First-principles data

## manganese substituted for nickel at the (011) twin boundary in MnP-structured NiSi, solute concentration at the boundary of 1 atom/0.66 nm²
r2SCAN meta-GGA results
remark: not checked against measurements
segregation energy at the most stable site, relative to a substitutional site in bulk NiSi (negative = favorable segregation): -0.08 eV